With MACE-MPA-0 (machine-learned potential), we obtain for Mn2Co3Al (Cmmm) a formation energy of -0.23 eV per atom.
Calculations on WMoC2 (Pmm2) with DFT-LDA yield a formation energy of -0.23 eV per atom.